Task: estimate the DFT-LDA result for TiZr₂Ba₃O₉ in P4/mmm, tetragonal.
Answer: computed lowest direct bandgap 2.007 eV

Q: What does DFT (PBE) give for In₂SrBaAs₂ in Pm, monoclinic?
A: The atomic volume is 33 Å³ per atom.

Task: estimate the DFT-LDA result for Bi₂Sn₂Ni₃ in Cm, monoclinic.
Answer: VRH shear modulus G 42.39 GPa, E_VRH 112.6 GPa, ν_VRH 0.329, longitudinal wave velocity of the polycrystalline aggregate 3.938 km/s, transverse wave speed c_T in a polycrystalline solid 1.990 km/s and elastic-constant Debye temperature T_D 251.5 K

Task: estimate the DFT (PBE) result for HfTi3Si4 in Pmmm (+3% biaxial strain in the (010) plane).
Answer: atomic volume 16 Å³ per atom